{"compound": "CuAgMg4(100)", "space_group": "I422", "system": "13.0 Å thick", "method": "GGA-PBEsol", "density of states within about 0.2 eV of the Fermi level [states/eV per atom]": 0.446}
{"compound": "Sn2Ni8Sb", "space_group": "Immm", "system": "neutral vacancy on the Ni sublattice (10-fold site), 33-atom simulation cell", "method": "HSE", "density of states within about 0.4 eV of the Fermi level [states/eV per atom]": 0.451}
{"compound": "Ga10AgLa2", "space_group": "C2/m", "method": "MS1", "density of states within about 0.4 eV of the Fermi level [states/eV per atom]": 0.293}
{"compound": "CuLi5O4", "space_group": "C2/m", "system": "Ag at the Cu position, 1-in-7 replacement", "method": "HSE", "substitution energy [eV]": 1.4}
{"compound": "InZnAsTe", "space_group": "R3m", "method": "r²SCAN", "hole mass (harmonic mean over directions) [m_e]": 0.375}
{"compound": "Al6GaP4As3", "space_group": "R3m", "system": "neutral vacancy on the As sublattice (site 1 of 3), 42-atom simulation cell, with respect to the elemental phases", "method": "HSE", "remark": "doubtful: it includes the strain energy of another functional's geometry", "formation energy [eV]": 4.5}
{"compound": "Mn6Rh5Pd", "space_group": "Cmmm", "system": "(010) surface, 6.4 Å film", "method": "r²SCAN", "work function [eV]": 4.6}
{"compound": "ordered Cd0.125Zn0.875O", "space_group": "Pmm2", "system": "neutral vacancy on the O sublattice (site 2 of 5), 32-atom simulation cell, with respect to the elemental phases", "method": "TM", "remark": "doubtful: it includes the strain energy of another functional's geometry", "formation energy [eV]": 3.6}
{"compound": "Zn4Sc2MgCa(10-10)", "space_group": "R-3m", "system": "6.8 Å thick", "method": "GGA-PBEsol", "work function [eV]": 3.4}
{"compound": "YPdZn", "space_group": "P31m", "system": "Au substituting for Zn, 1 in 9", "method": "vdW-DF-cx", "density of states within about 0.4 eV of the Fermi level [states/eV per atom]": 0.642}
{"compound": "SnAg5", "space_group": "R32", "method": "GGA-PBEsol", "formation energy [eV per atom]": 0.0}
{"compound": "ZnCoHfSc(110)", "space_group": "P4mm", "system": "9.0 Å thick", "method": "HSE", "net magnetic moment [μB per atom]": 0.0}
{"compound": "Ti2MgO4", "space_group": "I4_1/amd", "system": "Fe at the Mg position, 1-in-4 replacement", "method": "GGA-PBEsol", "density of states within about 0.4 eV of the Fermi level [states/eV per atom]": 0.574, "spin polarisation near the Fermi level [%]": -13.67, "net spin moment of the cell [μB]": 2.005, "largest spin moment on one atom [μB]": 2.897}
{"compound": "ZnPd6W", "space_group": "P4/mmm", "system": "neutral antisite Pd on the Zn sublattice, 32-atom simulation cell", "method": "BLYP", "density of states within about 0.4 eV of the Fermi level [states/eV per atom]": 0.542}
{"compound": "SrCoSi", "space_group": "P4/nmm", "method": "r2SCAN+rVV10", "density of states within about 0.2 eV of the Fermi level [states/eV per atom]": 0.513}
{"compound": "AlMoTaTi(110)", "space_group": "P4mm", "system": "11.5 Å thick", "method": "HSE", "work function [eV]": 4.9}